DFT results

According to r2SCAN0, SnCaSe₂ (R-3m) has a calculated direct band gap of 2.230 eV.